* ZrF2 (P6_3/mmc, No. 194): HSE06 calculated energy band gap 2.44 eV
* Zr2BeB3 (P-6m2): r²SCAN calculated energy band gap 0.00 eV
* TiO2 (P2/m, No. 10): HSE06 calculated energy band gap 3.94 eV [experiment: TiO2 (anatase, I41/amd): band gap = 3.2 eV (bulk)]
* Sc2NF3 (R-3m, No. 166): HSE06 calculated energy band gap 4.38 eV
* CeTa3S6 (R32): HSE06 calculated energy band gap 1.19 eV
* CaCu4Si3 (P4/mmm, No. 123): r²SCAN calculated energy band gap 0.00 eV
* BaTi2SnO6 (R3m, No. 160): r2SCANh calculated energy band gap 2.55 eV
* cubic ZnIn2S4: HSE06 calculated energy band gap 2.39 eV [experiment: band gap = 2.4 eV (spinel, 80 K, photoluminescence and resonant Raman)]
* RbVCl6 (C2/c, No. 15): HSE06 calculated energy band gap 1.87 eV
* KTaSeS (P6_3mc, No. 186): HSE06 calculated energy band gap 1.21 eV
* MgSnAsP (R3m, No. 160): HSE06 calculated energy band gap 0.00 eV
* AgAl(AsO4)F (Pnna): HSE06 calculated energy band gap 4.00 eV
* ordered Ge0.625Si0.375 (P6_3mc, No. 186): HSE06 calculated energy band gap 0.71 eV
* CaMg2WN4 (Pmn2_1, No. 31): DD-r2SCANH with spin-orbit coupling calculated energy band gap 5.18 eV
* Cs2TlAs3P4 (Pnma, No. 62): r2SCAN+rVV10 calculated energy band gap 1.48 eV
* BeFeF4 (Cmcm): r2SCAN+rVV10 calculated energy band gap 1.26 eV